bare Ta(110), surface Ta atom (bonded to 10 Ta, and to N of the adsorbate; 0.4 Å above the adsorbate-free surface's top heavy atom) beside intact adsorbed SiMe3(NHSiMe3), coverage 0.81 per nm² / r²SCAN+rVV10 / Ta-Ta bond length (min): 2.86 Å / longest Ta-Ta bond distance: 3.52 Å / Ta(surface)-N(adsorbate) bond distance: 2.39 Å